Simulation summary

ordered Hf0.5Zr0.5TaSi (I4mm, no. 107); PET-OMAD-S (machine-learned potential); shear modulus (Hill average): 47.00 GPa; Young's modulus (Hill average): 128.1 GPa; elastic constant C11: 180.8 GPa; elastic constant C12: 175.7 GPa; elastic constant C13: 97.16 GPa; elastic constant C33: 300.7 GPa